{"compound": "CrPt6Sn", "space_group": "P4/mmm", "system": "on the lattice of CrRh6Sn", "method": "BLYP+SOC", "D(E) averaged from about 0.2 eV below to about 0.2 eV above E_F [states/eV per atom]": 0.857, "largest atomic spin magnetic moment [Bohr magnetons]": 2.515, "largest orbital moment magnitude on any atom [Bohr magnetons]": 0.142}
{"compound": "MgPt4Sn2Sr", "space_group": "#166", "system": "+1.5% uniaxial strain along [0001]", "method": "PET-OMAD-S (machine-learned potential)", "atomic volume [Å³/atom]": 20.0}
{"compound": "CoFe4Mn2Pd", "space_group": "#139", "method": "PET-OMat-S (machine-learned potential)", "atomic volume [Å³/atom]": 11.7}
{"compound": "Ba2IrO6Pt", "space_group": "#225", "method": "vdW-DF", "atomic volume [Å³/atom]": 14.5}
{"compound": "SiSn", "space_group": "P-3m1", "method": "LDA", "remark": "doubtful: the gap is so narrow that the bands may be crossed or inverted", "theoretical E_gap [eV]": 0.12}
{"compound": "AgSbSn2", "space_group": "#123", "method": "PBEsol", "heat of formation [eV/atom]": 0.12}
{"compound": "Pd5Re", "space_group": "#65", "method": "PBEsol", "lowest zone-centre optic mode frequency (negative when imaginary) [cm^-1]": 118.6}
{"compound": "Rb2K2Ag2AsP", "space_group": "P1", "system": "P1 order with 67% unlike pairs", "method": "MACE-MPA-0 (machine-learned potential)", "bulk modulus K [GPa]": 20}
{"compound": "Pt5SbSc", "space_group": "#123", "method": "r²SCAN", "elastic tensor component C33 [GPa]": 262.3, "elastic tensor component C44 [GPa]": 85.31, "Hill-averaged Poisson ratio": 0.328, "longitudinal sound velocity v_l (polycrystalline) [km s⁻¹]": 4.321, "isotropic aggregate V_S [km s⁻¹]": 2.184, "Debye temperature Θ_D from the average sound velocity [K]": 281.9}
{"compound": "CrIr2Ru", "space_group": "#123", "method": "r²SCAN", "remark": "doubtful", "D(E) averaged from about 0.2 eV below to about 0.2 eV above E_F [states/eV per atom]": 0.806, "mean Fermi speed [10⁵ m/s]": 5.047, "electron spin polarization in an energy window around E_F [%]": 14.79, "shear modulus (VRH average) [GPa]": 196.4, "Young's modulus E in the Hill approximation [GPa]": 477.4, "elastic tensor component C11 [GPa]": 462.2}
{"compound": "C14H20MnN2S10", "space_group": "#2", "method": "r²SCAN+D3(BJ)", "remark": "doubtful", "effective mass of electrons [m0]": 3.36}
{"compound": "Ag2Cu3PdSn6", "space_group": "#156", "method": "PBEsol", "atomic volume [Å³/atom]": 19.8}
{"compound": "Ru2V3", "space_group": "#12", "method": "HSE06", "heat of formation [eV/atom]": -0.40}
{"compound": "cinnabar CdTe", "space_group": "P3121", "system": "+4.5% shear strain between [11-20] and [1-100]", "method": "B3PW91", "remark": "doubtful", "theoretical E_gap [eV]": 1.23, "observed": "unstrained CdTe (F-43m): band gap 1.47 eV (300 K)"}
{"compound": "CCdHf3", "space_group": "#63", "method": "PBEsol", "atomic volume [Å³/atom]": 17.7}
{"compound": "Hg3Se3Te4Zn4", "space_group": "#160", "system": "-1% biaxial strain in the (0001) plane", "method": "SG4", "theoretical E_gap [eV]": 0.00}